Simulation summary

gaseous CuI2, name: copper diiodide
functional: G0W0@ωB97X-D3(BJ)//ωB97X-D3(BJ)
remark: not checked against measurements
BE of occupied level 13 (levels counted from the highest, degeneracies grouped): 12.7 eV
BE of occupied level 14 (levels counted from the highest, degeneracies grouped): 13.0 eV
BE of occupied level 15 (levels counted from the highest, degeneracies grouped): 13.2 eV
BE of occupied level 16 (levels counted from the highest, degeneracies grouped): 21.0 eV
BE of occupied level 17 (levels counted from the highest, degeneracies grouped): 21.2 eV

a-InGaZnO (In:Ga:Zn = 1:1:2), O atom (neighbours Zn at 1.88 Å (which has 3 O), Zn at 1.98 Å (4 O), Zn at 2.07 Å (4 O), In at 2.17 Å (6 O); 3.48 Å from the defect) at an O vacancy with one H 4.3 Å away (charge -1; as H on metal; the missing O was bonded to 2 In and 2 Zn; the metals nearest to the vacant site are In at 1.7 Å, Zn at 1.9 Å, Zn at 2.0 Å, Zn at 2.6 Å and Zn at 3.3 Å)
functional: HSE06 on r²SCAN geometries
remark: such values missed their lab check; a learned potential made the glass; it may ionize in a larger cell; metals trap two of the electrons, and in HSE06 such forms are almost never as stable as charge +1; includes a lasting rearrangement of the glass
¹⁷O QCC (C_Q): 2.06 MHz
η (EFG): 0.47